Calculated properties

DFT-PBEsol gives Ca3Al2GaSi2NbO14 (space group C2) a transverse speed of sound in a polycrystal of 3.347 km/s and an elastic Debye temperature of 489.1 K.
vdW-DF-cx predicts that CuAlC4N4 (space group P-43m) (remark: doubtful: it includes the strain energy of another functional's geometry) has a formation energy of 0.34 eV/atom.
SCAN gives Pb3CdSnS5 (space group R3m) a hole mass (harmonic mean over directions) of 0.259 m_e.
rev-vdW-DF2 predicts that Ga2Al3As5 (space group R3m) has an electron effective mass of 0.07 m_e.
DFT-HSE06 gives Ag2CdGeS4 (space group I-4) a calculated smallest direct gap of 1.950 eV. Experimentally, Ag2CdGeS4 (orthorhombic, Pna2_1, Pna21) has a band gap of 2.32 eV.
PET-OMAD-S (machine-learned potential) predicts that SnSi3 (space group R3m) has a volume of 23.3 Å³/atom.
PBEsol on HSE06 bands with spin–orbit coupling gives AlB2N3 (space group P3m1) (+1% uniaxial strain along [11-20]) an electron mobility at 300 K (mean over directions) of 349.3 cm²/(V s), an electron mobility at 300 K (along the stress) of 320.0 cm²/(V s), an electron mobility at 300 K (across the stress, on average) of 364.0 cm²/(V s), a hole mobility at 300 K (mean over directions) of 42.93 cm²/(V s), a hole mobility at 300 K (along the stress) of 39.78 cm²/(V s) and a hole mobility at 300 K (across the stress, on average) of 44.51 cm²/(V s).
DFT-r2SCAN gives LiSrRhF6 (space group P312) a density of 4.155 g/cm³, a mean distance to the nearest neighbour of 2.037 Å, a lattice constant a of 5.215 Å, a lattice constant c of 5.284 Å and a mean distance from the Li site to its 6 nearest neighbours of 2.034 Å.